DFT results

Task: estimate the r2SCAN+D3(BJ)-ATM result for Al substituting for Cd (site 5 of 7) in Cd7STe6 in R3m (1 in 21) (remark: doubtful: the moment doesn't fit the electron count, so bands are partly filled on this k-mesh).
Answer: total spin moment m<sub>s</sub> of the cell 0.539 μB and maximum local spin moment 0.036 μB

Q: What does SCAN+rVV10 give for a mercury dopant on an indium site in LiInPb<sub>2</sub>O<sub>6</sub> in R3 (substituted fraction x = 1/4)?
A: The total spin moment m<sub>s</sub> of the cell is 1.003 μB and the maximum local spin moment is 0.150 μB.

Task: estimate the r2SCAN result for a tellurium dopant on an iodine site (site 1 of 4) in NaCa<sub>2</sub>TlI<sub>6</sub> in Amm2 (substituted fraction x = 1/18).
Answer: total spin moment m<sub>s</sub> of the cell 1.002 μB and maximum local spin moment 0.435 μB

Task: estimate the HSEsol result for a niobium dopant on a titanium site in TiMnTe<sub>4</sub> in P-3m1 (substituted fraction x = 1/4) (remark: doubtful).
Answer: total spin moment m<sub>s</sub> of the cell 12.1 μB

Q: What does r2SCAN give for a chromium dopant on a silicon site in eulytite (Bi<sub>4</sub>Si<sub>3</sub>O<sub>12</sub>) (substituted fraction x = 1/6)?
A: The total spin moment m<sub>s</sub> of the cell is 1.998 μB and the maximum local spin moment is 1.804 μB.

Q: What does PBEsol give for a neutral missing silver atom (site 2 of 2) in LiAg<sub>2</sub>BiCl<sub>6</sub> in R3 (30-atom host supercell) (remark: doubtful)?
A: The total spin moment m<sub>s</sub> of the cell is 0.332 μB and the maximum local spin moment is 0.048 μB.

Task: estimate the LDA result for a neutral Cd vacancy in K4CdBr6 in R-3c (44-atom cell).
Answer: total spin moment m<sub>s</sub> of the cell 2 μB and maximum local spin moment 0.202 μB

Q: What does HSE06 give for Fe substituting for In (site 1 of 3) in In7Te10 in R32 (1 in 14)?
A: The total spin moment m<sub>s</sub> of the cell is 5 μB and the maximum local spin moment is 3.684 μB.

Task: estimate the r2SCAN+D3(BJ) result for a neutral missing titanium atom in Cu<sub>4</sub>TiTe<sub>4</sub> in I-42m (36-atom host supercell) (remark: doubtful: the moment doesn't fit the electron count, so bands are partly filled on this k-mesh).
Answer: total spin moment m<sub>s</sub> of the cell 0.815 μB and maximum local spin moment 0.079 μB

Task: estimate the r2SCAN+D3(BJ) result for Sb substituting for Te in Sr2TeI2 in P-3m1 (1 in 7).
Answer: total spin moment m<sub>s</sub> of the cell 1 μB

Q: What does PBEsol give for a selenium dopant on a nickel site in Ni<sub>2</sub>SiO<sub>4</sub> spinel (substituted fraction x = 1/8)?
A: The total spin moment m<sub>s</sub> of the cell is 14 μB and the maximum local spin moment is 1.585 μB.

Q: What does r2SCAN give for a chromium dopant on an aluminum site in MgAl<sub>2</sub>O<sub>4</sub> in I4<sub>1</sub>/amd (substituted fraction x = 1/8)?
A: The total spin moment m<sub>s</sub> of the cell is 3 μB and the maximum local spin moment is 2.873 μB.

Task: estimate the PBEsol result for a boron dopant on a carbon site (site 2 of 2) in ordered Ba<sub>0.5</sub>Ca<sub>0.5</sub>CO<sub>3</sub> in P2<sub>1</sub>/m (substituted fraction x = 1/8).
Answer: total spin moment m<sub>s</sub> of the cell 0.987 μB and maximum local spin moment 0.205 μB

Task: estimate the PBEsol result for a nickel dopant on a silver site in 2H-AgAlO<sub>2</sub> (substituted fraction x = 1/8).
Answer: total spin moment m<sub>s</sub> of the cell 1.007 μB and maximum local spin moment 0.736 μB

Q: What does r2SCAN give for a bismuth dopant on a sulfur site in ordered Rb<sub>1.5</sub>K<sub>0.5</sub>S in P-4m2 (substituted fraction x = 1/8)?
A: The total spin moment m<sub>s</sub> of the cell is 1 μB.

Task: estimate the vdW-DF2 result for a neutral missing hydrogen atom in LiH<sub>3</sub>N<sub>3</sub>C<sub>3</sub>O<sub>3</sub>Cl in R3m (28-atom host supercell).
Answer: total spin moment m<sub>s</sub> of the cell 1 μB and maximum local spin moment 0.508 μB